When Cu(110) with one top-layer Cu atom replaced by Rh is calculated with RPBE on rescaled rev-vdW-DF2 geometries (remark: the same calculation in rev-vdW-DF2 missed its lab check on pure metals), the formation energy of substitutional Rh on the Cu site (referenced to the elemental solids) is 0.54 eV and the segregation energy relative to the equivalent site 3.7 Å below the surface (negative if this site is favored) is 0.63 eV. We ran r2SCAN+rVV10 on rescaled rev-vdW-DF2 geometries on Cu substituted for one Ti atom 0.2 Å below the TiN(100) surface (remark: the same calculation in rev-vdW-DF2 missed its lab check on pure metals) and found that its formation energy of substitutional Cu on the Ti site (referenced to the elemental solids) is 4.25 eV and its segregation energy relative to the equivalent site 4.2 Å below the surface (negative if this site is favored) is -0.37 eV.